First-principles data

- Ir(111) with one fcc-bound O atom per four top-layer Ir atoms (2×2 periodicity), surface Ir atom (bonded to 9 Ir, and to Cl of the adsorbate; 1.2 Å below the adsorbate-free surface's top heavy atom) beside reacted AlMeCl2 (split into AlCl2 (on Ir and O) and CH3 (on O)), surface coverage 0.98 nm⁻²: r²SCAN+rVV10 (remark: other products may be lower) minimum Ir–Ir bond length 2.70 Å, longest Ir–Ir bond length 2.76 Å, Ir–Cl(ads) bond length 2.46 Å